I4/mcm Ir$_3$Si(101) on Pnma YScO$_3$(110)
functional: r2SCAN+rVV10
remark: this method failed a lab check: work of separation
W$_{sep}$: 1.86 J m⁻²

Cmcm Ta3N5(001) on R-3m RbLuS2(0001)
functional: r2SCAN+rVV10
W$_{sep}$: 0.259 J m⁻²
shortest film–substrate distance: 3.17 Å
interface dipole potential step ΔV: 1.51 eV

Pm$\bar{3}$m ThTe(110) on C2/c GdNbO$_4$(010)
functional: r2SCAN+rVV10
remark: this method failed a lab check: work of separation
W$_{sep}$: 1.14 J m⁻²

C2/m Sc$_2$Si$_2$O$_7$(110) on P2$_1$/c ZrO$_2$(110)
functional: r2SCAN+rVV10
W$_{sep}$: 1.84 J m⁻²
shortest film–substrate distance: 2.04 Å
interface dipole potential step ΔV: 1.14 eV

P4/mmm FePt(001) on Fm$\bar{3}$m Cu(100)
functional: r2SCAN+rVV10
W$_{sep}$: 3.72 J m⁻²
shortest film–substrate distance: 2.39 Å
junction contact potential: -0.222 eV

Pbcn Mo$_2$C(101) on P6$_3$/mmc Ti(10$\bar{1}$0)
functional: r2SCAN+rVV10
W$_{sep}$: 5.63 J m⁻²
shortest film–substrate distance: 2.04 Å
junction contact potential: 0.467 eV

film of Ca(001) on bixbyite-structured Sc$_2$O$_3$(110)
functional: r2SCAN+rVV10
remark: this method failed a lab check: a work of adhesion's change between two substrates
W$_{sep}$: 1.19 J m⁻²
interfacial work of adhesion (bounded above by 2γ of the metal): 1.10 J m⁻²
wetting angle: 0 deg

P4/nmm ZrSiSe(001) on P6$_3$/mmc Zr(0001), lattice match 3
functional: r2SCAN+rVV10
W$_{sep}$: 2.26 J m⁻²
shortest film–substrate distance: 2.54 Å
junction contact potential: 0.566 eV

I4/mmm KrF$_2$(112) on Pm$\bar{3}$m CsCl(100)
functional: r2SCAN+rVV10
W$_{sep}$: 0.322 J m⁻²
shortest film–substrate distance: 2.99 Å
interface dipole potential step ΔV: -0.347 eV

P63/mmc Sr(0001) on Cmcm Y3Ge4(001)
functional: r2SCAN+rVV10
W$_{sep}$: 1.62 J m⁻²
shortest film–substrate distance: 3.04 Å
junction contact potential: -1.69 eV

P6$_3$/mmc Re(0001) on P$\bar{6}$m2 InSe(0001)
functional: r2SCAN+rVV10
remark: this method failed a lab check: work of separation
W$_{sep}$: 0.943 J m⁻²

P-3m1 SrMg2As2(0001) on Fm-3m BaO(100)
functional: r2SCAN+rVV10
W$_{sep}$: 1.05 J m⁻²
shortest film–substrate distance: 1.97 Å
interface dipole potential step ΔV: 2.32 eV

P4/nmm CuMnAs(100) on Pnma CuSbS$_2$(001)
functional: r2SCAN+rVV10
remark: this method failed a lab check: work of separation
W$_{sep}$: 1.32 J m⁻²

P6$_3$/mmc BN(0001) on P2$_1$/m PbTi$_3$O$_7$(001)
functional: r2SCAN+rVV10
W$_{sep}$: 0.347 J m⁻²
shortest film–substrate distance: 2.75 Å
interface dipole potential step ΔV: -0.244 eV

R3m BaTiO$_3$(11$\bar{2}$0) on Fm$\bar{3}$m HfO$_2$(110)
functional: r2SCAN+rVV10
W$_{sep}$: 2.00 J m⁻²
shortest film–substrate distance: 1.94 Å
interface dipole potential step ΔV: -0.147 eV

F$\bar{4}$3m BAs(110) on Fddd Ag$_2$SO$_4$(111), lattice match 2
functional: r2SCAN+rVV10
W$_{sep}$: 1.11 J m⁻²
shortest film–substrate distance: 1.47 Å
interface dipole potential step ΔV: 0.552 eV

P-3m1 PtTe2(0001) on Pnma LaAsTe(100)
functional: r2SCAN+rVV10
remark: this method failed a lab check: work of separation
W$_{sep}$: 0.643 J m⁻²

P$\bar{6}$2m Pd$_2$Ge(10$\bar{1}$1) on P2$_1$3 RhSi(100)
functional: r2SCAN+rVV10
W$_{sep}$: 2.70 J m⁻²
shortest film–substrate distance: 2.31 Å
junction contact potential: -0.0409 eV

Pnma TiSi(001) on Pm$\bar{3}$m VIr$_3$(100)
functional: r2SCAN+rVV10
W$_{sep}$: 4.95 J m⁻²
shortest film–substrate distance: 2.35 Å
junction contact potential: -1.28 eV

Fm$\bar{3}$m LiI(100) on P6$_3$/mmc InGaO$_3$(11$\bar{2}$0)
functional: r2SCAN+rVV10
W$_{sep}$: 1.12 J m⁻²
shortest film–substrate distance: 1.90 Å
interface dipole potential step ΔV: 0.257 eV

Fm$\bar{3}$m Al(111) on R$\bar{3}$m Bi$_2$Te$_2$Se(0001)
functional: r2SCAN+rVV10
remark: this method failed a lab check: work of separation
W$_{sep}$: 0.440 J m⁻²

P$\bar{4}$m2 AlInAs$_2$(100) [zincblende (110)] on P6$_3$/mmc MoTe$_2$(0001), lattice match 2
functional: r2SCAN+rVV10
W$_{sep}$: 0.252 J m⁻²
shortest film–substrate distance: 3.48 Å
interface dipole potential step ΔV: 0.0805 eV

P2$_1$/c As$_2$Se$_3$(010) on P2$_1$/c HfO$_2$(10$\bar{1}$)
functional: r2SCAN+rVV10
W$_{sep}$: 0.470 J m⁻²
shortest film–substrate distance: 1.78 Å
interface dipole potential step ΔV: 0.112 eV

Pm$\bar{3}$m YMg(110) on F$\bar{4}$3m ScPdSb(100), lattice match 3
functional: r2SCAN+rVV10
remark: this method failed a lab check: work of separation
W$_{sep}$: 1.92 J m⁻²

Pm$\bar{3}$m NbRh$_3$(110) on R$\bar{3}$m Sb(0001)
functional: r2SCAN+rVV10
W$_{sep}$: 3.50 J m⁻²
shortest film–substrate distance: 2.61 Å
junction contact potential: -0.161 eV

I$\bar{4}$2d AgAlTe$_2$(101) on F$\bar{4}$3m ZnSe(110)
functional: r2SCAN+rVV10
W$_{sep}$: 0.223 J m⁻²
shortest film–substrate distance: 2.45 Å
interface dipole potential step ΔV: 0.0399 eV

I4/mmm In(001) on Pm$\bar{3}$n Cr$_3$Si(100)
functional: r2SCAN+rVV10
W$_{sep}$: 2.46 J m⁻²
shortest film–substrate distance: 2.70 Å
junction contact potential: -0.0771 eV

F$\bar{4}$3m InP(110) on P6$_3$/mmc K$_3$Bi(10$\bar{1}$0), lattice match 2
functional: r2SCAN+rVV10
W$_{sep}$: 0.557 J m⁻²
shortest film–substrate distance: 3.05 Å
interface dipole potential step ΔV: 2.10 eV

Fd$\bar{3}$m LaRu$_2$(111) on P$\bar{4}$m2 HgCdTe$_2$(001) [zincblende (100)]
functional: r2SCAN+rVV10
remark: this method failed a lab check: work of separation
W$_{sep}$: 1.88 J m⁻²

P2$_1$/m ZrSe$_3$(001) on R$\bar{3}$ Y$_6$WO$_{12}$(10$\bar{1}$1)
functional: r2SCAN+rVV10
W$_{sep}$: 0.565 J m⁻²
shortest film–substrate distance: 1.80 Å
interface dipole potential step ΔV: 0.972 eV

R3m InSe(0001) on I41/a SrWO4(101), fit 2
functional: r2SCAN+rVV10
W$_{sep}$: 0.294 J m⁻²
shortest film–substrate distance: 3.08 Å
interface dipole potential step ΔV: 0.264 eV

I4$_1$/amd Sn(101) on Pnma MoGe$_2$(100)
functional: r2SCAN+rVV10
W$_{sep}$: 2.12 J m⁻²
shortest film–substrate distance: 2.74 Å
junction contact potential: -0.714 eV